compound & space group & system & functional & result \\
\hline
orthorhombic HfPt & Pmma & - & hybrid DFT (HSE06) & computed band gap 0.0 eV \\
monoclinic Mo$_{2}$S$_{6}$Ti & Cm & +2% (100) biaxial strain & GFN1-xTB (tight binding) & computed band gap 0.2 eV \\
monoclinic Ag$_{2}$CdS$_{3}$SiTe & Cm & +0.8% (001) biaxial strain & HLE17 & computed band gap 1.4 eV \\
monoclinic B$_{4}$CoFeNi$_{2}$ & Pm & uniaxial [100] strain of -1.5% & DFT-PBEsol & volume 8 Å³/atom \\
Ag4CuCl5 & R3m & +2.4% biaxial strain in the (0001) plane, other dimensions held & DFT (r2SCAN) & hole mass (harmonic mean over directions) 1.676 m_e; energy relative to the unstrained cell 4.337 meV/atom; mean in-plane stress, positive in tension 1.321 GPa \\
tetragonal AgHfPd & I4mm & uniaxial [110] strain of -1% & DFT-PBEsol & volume 17 Å³/atom \\
cubic Cu$_{7}$Ru & Fm$\bar{3}$m & - & GFN1-xTB (tight binding) & volume 14 Å³/atom \\
Ti2NbCo4Ge4 & Immm & - & DFT-PBEsol & density of states within about 0.4 eV of the Fermi level 0.751 states/eV per atom \\